| crystal | space group | system | method | result | observed |
|---|---|---|---|---|---|
| 1T-ZrS2 | P-3m1 | on the r2SCAN+rVV10 structure | RPA | cohesion energy 5.53 eV per atom | cohesive energy 5.98 eV per atom (heats of formation) |
| FeAl2O4 spinel | - | - | r2SCAN | computed bandgap energy 0.76 eV | - |